* amorphous Al₂O₃ surface bearing 7.2 OH groups per nm², reaction MoCl5 → MoCl4* + Cl* at a full inhibitor layer of ethanethiol (bound by EtSH + OH* → C2H5S* + H2O; 4.5 per nm²), 1.11 nm² periodic slab, gas held at 10 Pa: transition-state theory on r2SCAN+rVV10 (remark: not checked against measurements; a surface atom is drawn up, over an unknown barrier; from a constrained structure, not a true saddle; one patch of a glass that a learned potential made; the product can fall back, so it assumes a further step that takes 1 s; the slab has a lower form; with estimated vibrations) lg(r_net / s⁻¹) per site, competing pathways excluded, T = 250 °C -13.6, lg(r_net / s⁻¹) per site, competing pathways excluded, T = 400 °C -11.9, lg(r_net / s⁻¹) per site, competing pathways excluded, T = 550 °C -12.2
* C₂H₄ on CH₃C/Ir(111) at a precoverage of 3.9 CH₃C/nm², simulation cell of 1.03 nm² in the surface plane: r2SCAN+rVV10//rev-vdW-DF2 (remark: the same calculation in rev-vdW-DF2 missed its lab check on clean surfaces) chemisorption or physisorption energy (negative if bound) -1.35 eV, ΔΔE_ads vs. clean surface (positive = weaker binding) 0.25 eV
* amorphous 10:1:1 indium-gallium-zinc oxide, O atom (bonded to 3 In; to 4 In without the defect; 3.93 Å from the defect) at an O vacancy (charge +2; the missing O was bonded to 2 In and 1 Ga; nearest metals In at 2.0 Å, In at 2.2 Å, Ga at 2.3 Å, In at 3.6 Å and Zn at 3.8 Å): LAK on r2SCAN geometries (remark: such values missed their lab check; a learned potential made the glass; includes a lasting rearrangement of the glass) nuclear quadrupole coupling constant C_Q of ¹⁷O 3.37 MHz
* AlN(10-10), with one NH2 on each top Al and one H on each top N, after adsorbing 8.6 HCl per nm², removal of one surface atom as NH3(g), lateral cell area of 0.93 nm²: rev-vdW-DF2//r2SCAN+rVV10 (remark: not checked against measurements; an upper bound) energy required for removal at the least strongly held site found, any ligands being taken from the surface 0.68 eV
* Si₃N₄/Al₀.₂₅Ga₀.₇₅N (polar faces), Si dangling bond (backed by three N) (charge +1; 0.6 Å into the amorphous Si3N4 from the interface at the N face (000-1) of Al0.25Ga0.75N; nearest its centre are Si at 0.0 Å, N at 1.7 Å and N at 1.8 Å) in a stack: PBEsol on HSE06 geometries (remark: atoms' shifts narrowly missed their lab check; one small model of the interface) defect-induced initial-state ΔE_B(Si 2p) for one atom at a distance of 2.8 Å from the defect center 0.31 eV, defect-induced initial-state ΔE_B(Si 2p) for one atom at a distance of 3.0 Å from the defect center 0.23 eV, defect-induced initial-state ΔE_B(Ga 2p) for one atom at a distance of 3.0 Å from the defect center 0.33 eV, defect-induced Si 2p BE shift without final-state effects (one atom 3.1 Å from the defect center, lower signed value of the 2 site types there) 0.29 eV, initial-state Si 2p BE shift due to the defect for the atom with the higher of 2 distinct values 3.1 Å from its center 0.43 eV, defect-induced initial-state ΔE_B(N 1s) for one atom at a distance of 3.1 Å from the defect center 0.33 eV
* gas-phase dissociation Zr(MeCp)2Me(OMe)⁺ → Zr(MeCp)2Me + OCH3⁺ (rearranged): ωB97M-V//ωB97X-D3(BJ) (remark: not checked against measurements) dissociation energy D_0 4.11 eV
* SiOCN (amorphous, 11 at% H, model formula Si₄₀O₄₀N₁₈C₁₀H₁₄), one Kr atom, diffusion bottleneck of a single cell, in an Si7N2O5 ring, centered 1.83 Å from the closest atom of the guest-free glass, closest contact d(Kr–O) = 2.57 Å: PBE0-D3(BJ) on r2SCAN+rVV10 geometries (remark: not checked against measurements; the glass is a bond-switching model) activation energy for permeation, from the gas phase to the top of the easiest path through the glass 3.40 eV, activation energy for diffusion, from the most stable site to the top of the easiest path through the glass 3.77 eV
* gaseous Rh(CO)2⁺, singlet, cation of: dicarbonylrhodium: ωB97X-D3(BJ) (remark: a ground state's spin is unsure) vibrational zero-point energy 0.452 eV, minimum harmonic frequency ω_min 112 cm-1, highest vibrational frequency in the harmonic approximation 2292 cm-1
* W in Im3̄m, freestanding 1.01-nm-diameter nanowire oriented along the [100] direction, 16 atoms/cell, 300 K, I ∥ wire axis: r2SCAN meta-GGA (remark: not checked against measurements) ballistic conductance for a Fermi level shift of -0.2 eV 12.2 G₀, ballistic conductance for a Fermi level shift of -0.1 eV 15.1 G₀, ballistic conductance for a Fermi level shift of +0.1 eV 13.1 G₀, ballistic conductance for a Fermi level shift of +0.2 eV 16.3 G₀
* gaseous SeMe(SiH3), name: methyl(silyl)selenium: ωB97M-V//ωB97X-D3(BJ) proportion of Se 4p character in the extra electron's orbital at the fragmented anion geometry 86 %, proportion of C 2p character in the extra electron's orbital at the fragmented anion geometry 6 %, proportion of H 1s character in the extra electron's orbital at the fragmented anion geometry 5 %, excess-electron orbital RMS radius, dissociated anion 1.9 Å
* gaseous IrMe(CO)3⁺, doublet, cation of: tricarbonyl(methyl)iridium: ωB97X-D3(BJ) q_Hirshfeld(Ir) 0.38 e, methyl ligand charge (Hirshfeld) -0.02 e, lowest sum of C and O Hirshfeld charges within one carbonyl ligand 0.18 e, maximum Hirshfeld ligand charge q_max(CO) 0.23 e, unpaired spin population on iridium from Hirshfeld analysis 0.96, spin population on the CH₃ ligand from Hirshfeld analysis 0.02
* Al + Ba system (two neutral atoms in free space), spin-polarized (unrestricted), lowest state found: scalar-relativistic r2SCAN number of spin-up minus spin-down electrons with the atoms 0.25 Å apart 3, number of spin-up minus spin-down electrons with the atoms 0.3 Å apart 3, number of spin-up minus spin-down electrons with the atoms 0.35 Å apart 3, number of spin-up minus spin-down electrons with the atoms 0.4 Å apart 3, number of spin-up minus spin-down electrons with the atoms 0.45 Å apart 1, number of spin-up minus spin-down electrons with the atoms 0.5 Å apart 3
* 2-cation-layer free-standing (0001) slab of hexagonal wurtzite ZnO (P63mc), 2×2 cell, with 1 × (O²⁻ added on the positive face and O²⁻ taken off on the negative face) per 36 Å² cell, faces named by its polarization as cut: r2SCAN+rVV10 (remark: not checked against measurements; the film left that phase as it relaxed, and what it became depends on the search; the phase may yet survive in DFT; the k-mesh can miss a band edge) ionization potential E_vac − E_VBM at the positively polarized surface 5.46 eV, IP (P⁻ surface) 5.46 eV, electron affinity of the positive polar surface 3.64 eV, electron affinity of the negative polar surface 3.65 eV, calculated band gap E_g (counting any surface states) 1.8 eV
* the gas-phase dissociative ionization e⁻ + ZrCl(NMe2)2 → ZrCl(NMe2)⁺ + NMe2 + 2 e⁻: B2GP-PLYP-D3(BJ)//ωB97X-D3(BJ) (remark: not checked against measurements) 0 K thermochemical threshold energy 10.26 eV
* amorphous InGaZnO₄ bearing 6.9 OH groups per square nanometer, surface O atom (bonded to Ga, and to In of the adsorbate; accepting an H bond from O; 0.5 Å below the adsorbate-free surface's top heavy atom) beside the adsorbed product of the step O-In(NMe2)2* + H2O → O-In(NMe2)(OH)* + HNMe2 (earlier: In(NMe2)3 monomer binds at O-H and loses NMe2 as HNMe2), adsorbed at a surface density of 0.86 × 10¹⁴ per cm²: r2SCAN ΔSCF on r2SCAN+rVV10 geometries (remark: its lab check passed, but had no case like this; one small patch, and a learned potential made the glass; the surface is metastable, as it has a lower form; the product may have lower forms) O 1s binding energy (referenced to the vacuum level of the adsorbate-free surface, calibrated to one measured line) 534.56 eV, binding energy offset of the oxygen 1s photoemission peak from the substrate's own peak 0.02 eV, O 1s BE shift from the substrate line (initial-state part only) -0.23 eV, final-state term of ΔE_B(O 1s) relative to the substrate peak 0.25 eV
* pristine Ru(0001), surface Ru atom (bonded to H and 9 Ru, and to C of the adsorbate; 0.1 Å above the adsorbate-free surface's top heavy atom) beside intact adsorbed HfCp2Cl2, adsorbed at a surface density of 0.99 × 10¹⁴ per cm²: RPBE ΔSCF on r2SCAN+rVV10 geometries (remark: its lab check passed, but had no case like this; at best metastable, as a reacted form is lower) Ru 3d5/2 BE (vs. E_F, one-point calibration to experiment) 279.75 eV, binding energy offset of the ruthenium 3d5/2 photoemission peak from the substrate's own peak -0.24 eV
* Si-Si bond cleavage in Si(OH)₃-SiH₃ (a cluster model of silicon) by HF in aqueous solution, 3 extra explicit H2O, [etchant] = 1 M, associative pathway: ωB97M-V/SMD//B3LYP-D4 (remark: this method missed its lab check) ΔE_elec of the reactant complex vs. separated reactants -33.7 kJ/mol, electronic energy change from the isolated reactants to the first TS (silicon–fluorine bond formation and 2 hydrogen transfers) -5.9 kJ/mol, electronic energy change on forming the intermediate adduct from the isolated reactants -30.8 kJ/mol, electronic energy of the second transition state relative to the separated reactants (Si-Si breaks and 3 H transfers) 20.6 kJ/mol, electronic energy of the product complex relative to the isolated reactants -165.9 kJ/mol
* W₂C in P3̄1m, H bound to the W vacancy, H coordinated by 3 W and 1 C, vacancy formation energy included, H referenced to H₂ gas and removed W to elemental W: RPBE on rescaled r2SCAN geometries (remark: not checked against measurements) heat of solution without zero-point correction 1.47 eV, E_sol incl. r2SCAN ZPE 1.53 eV
* H2O adsorbed on β-Si3N4(0001) with 6.0 Si-H and 6.0 NH per nm², coverage 0.67 per nm², intact: RPBE-D3//r2SCAN+rVV10 (remark: not checked against measurements) E_slab+ads − E_slab − E_ads,free -0.35 eV
* elementary step AlI₂* + * → AlI* + I* on Al₃Ti(110) with Al termination: RPBE//rev-vdW-DF2 (remark: this method puts whole depositions too far uphill) ΔE_rxn (species adsorbed separately) 0.20 eV
* the reaction SiI3N(C(CH3)(NCH(CH3)2))(CH(CH3)2)* → SiI2N(C(CH3)(NCH(CH3)2))(CH(CH3)2)* + I* on Si-terminated CoSi2(111): harmonic transition-state theory on rev-vdW-DF2 (remark: this method missed its lab check on barriers) log10 of the reverse reaction rate per site in s⁻¹ at unit coverages and 300 °C -7.2, reactive sticking coefficient at 300 °C (log10) -5.2
* amorphous HfO₂ surface bearing 6.7 OH groups per nm², benzoic acid adsorbed, lateral cell area: 1.19 nm²: ωB97M-V//r2SCAN+rVV10 (remark: not checked against measurements; one patch of a glass that a learned potential made) energy change on adsorption of the intact molecule (negative if bound) -1.80 eV
* clean GaAs(001) β2(2×4), reaction H2(g) → H* + H* (dissociative adsorption) at the two atoms of one dimer (bare As and bare As), dimer in the top layer, surface cell of 2.55 nm²: RPBE//r2SCAN+rVV10 (remark: r2SCAN+rVV10 missed its lab check on barriers) E_a from the adsorbed state 2.46 eV, relative energy of the transition state (zero = separated reactants) 2.51 eV, activation energy of the reverse reaction 1.39 eV, ΔE‡_overall, largest rise from any state to a subsequent one 2.51 eV
* 2-electron reduction of [Ge(OH)₃(H₂O)₂]⁺ to [Ge(OH)₃]⁻ and 2 H₂O in aqueous solution: ωB97M-V/SMD//B3LYP-D4 with 12 explicit outer waters plus a DLPNO-CCSD(T) correction found without them (remark: the method's mean absolute error on like measurements is 0.09 V) standard reduction potential vs. SHE -0.46 V